Ba6Ni5O15 [R32], Lu substituting for Ba (8-fold site), 1 in 6 by DFT-r2SCAN -> unit cell dimension a 9.741 Å, unit-cell parameter c 12.78 Å, average distance from the impurity site to the 8 nearest atoms 2.478 Å, relative change in volume per atom -3.749 %
theta-CuAl2 [No. 140], aluminum-site zirconium, 25% Zr doping by DFT (LDA) -> density of states within about 0.4 eV of the Fermi energy 0.505 states/eV per atom
trirutile-type magnesium tantalate, oxygen-site bromine (site 2 of 2), 1-in-24 replacement by DFT-r2SCAN -> unit cell dimension a 4.798 Å, unit-cell parameter c 9.296 Å, average distance from the impurity site to the 3 nearest atoms 2.473 Å, relative change in volume per atom 4.257 %
tetragonal Cu8CaAs4 [No. 87], neutral vacant copper site (11-fold site), 26-atom supercell, referenced to the pure elements by vdW-DF2 (remark: doubtful: it includes the strain energy of another functional's geometry) -> defect formation enthalpy ΔHf -0.34 eV
tetragonal Zn2Co2Cr [No. 139], neutral hydrogen interstitial, cell size N_atoms = 25 by BEEF-vdW -> density of states within about 0.4 eV of the Fermi energy 0.723 states/eV per atom
monoclinic Ir3Co5Ti4 [No. 6] by DFT-PBEsol -> average distance d_avg from Ir to the 12 nearest atoms 2.619 Å, average distance d_avg from Co to the 12 nearest atoms 2.607 Å
trigonal Al3Sc2YN6 [No. 164], nitrogen-site sulfur (next to 6 Al), 1-in-24 replacement by DFT-PBEsol -> calculated HOMO-LUMO gap 0.000 eV
A15 PdV3 by DFT-PBEsol -> density of states within about 0.4 eV of the Fermi energy 1.351 states/eV per atom
tetragonal CoW2 [No. 140] by DFT-r2SCAN -> mean atomic volume 14.0 Å³ per atom
triclinic Sn5Cd3Zn3GeAs12 [No. 1] by MACE-MPA-0 (machine-learned potential) -> bulk elastic modulus 54 GPa
trigonal VMnInF6 [No. 149], neutral manganese self-interstitial, 27-atom supercell, referenced to the pure elements by DFT-r2SCAN (remark: doubtful: the cells may be in different spin or electronic states, so their differences needn't come from the stated change) -> defect formation enthalpy ΔHf -0.01 eV
SrCaSnO4 [Cmcm] by DFT-r2SCAN -> mean atomic volume 14.4 Å³ per atom
rhombohedral Al5CuNi2 [No. 160], (11-20) slab, 4.2 Å thin film by DFT-r2SCAN -> surface energy per unit area 1.47 J/m2
tetragonal Ga2GeSe [No. 122], (110) slab, 8.1 Å thin film by DFT-HSE06 -> mean nearest-neighbour distance 2.458 Å, height difference between the highest and lowest nuclei in the film 7.069 Å, shortest interatomic distance 2.413 Å
tetragonal Li4RbK3Te4 [No. 107] by DFT-HSE06 -> bulk elastic modulus 20 GPa
orthorhombic WRuO5 [No. 38], oxygen-site selenium (next to 2 Ru and 1 W), 1-in-20 replacement by DFT-HSE06 (remark: doubtful: the cell isn't fully relaxed) -> density of states within about 0.4 eV of the Fermi energy 0.077 states/eV per atom